DFT results

At the r²SCAN level, an O atom (bonded to 1 In and 2 Ga; 2.73 Å from the defect) at interstitial H (charge -1; as H on metal; nearest metals Ga at 1.6 Å, Zn at 1.8 Å, Zn at 2.9 Å, Zn at 3.2 Å and Zn at 3.3 Å) in a-InGaZnO4 (remark: not checked against measurements; a learned potential made the glass; the structure isn't a minimum in HSE06; usually not the lowest form at this charge; without the cell's charged background, about 0.2 eV higher per unit of positive charge; with the core hole its sign may differ) shows an initial-state O 1s binding energy relative to the average for oxygen in the defect-free film of -0.32 eV and an initial-state O 1s core-level binding energy shift relative to the same atom in the defect-free structure of -0.20 eV.